DFT results

We ran r²SCAN on the (110) facet of ordered In₀.₂₅Al₀.₇₅P (Pmn2₁, no. 31) and found that its surface energy is 0.87 J/m².

When the (001) facet of Cr₂O₂(TeO₃) (P1̄, no. 2) is calculated with r²SCAN, the surface energy is 0.26 J/m².

We ran r²SCAN on the (001) facet of Lu₂Zn₆Th₂O₆S₇ (Amm2, no. 38) (remark: may be polar) and found that its surface energy is 2.34 J/m².

When the (001) facet of NiZn₃ (Cm, no. 8) (non-spin-polarized) is calculated with r²SCAN, the surface energy is 1.53 J/m².

When the (103) facet of Mg₂HfTe₄ (P4₁22, no. 91) is calculated with r2SCAN+rVV10 (remark: perhaps lowered by a distortion), the surface energy is 0.53 J/m².

When the (312) facet of MgZr₄O₉ (I4̄, no. 82) is calculated with r²SCAN, the surface energy is 1.51 J/m².

When the (001) facet of TlVMoO₆ (P1̄, no. 2) is calculated with GGA-PBEsol, the surface energy is 0.12 J/m².

We ran r2SCAN+rVV10 on the (001) facet of Ba₂La₂GeS₃ (Pmma, no. 51) and found that its surface energy is 0.41 J/m².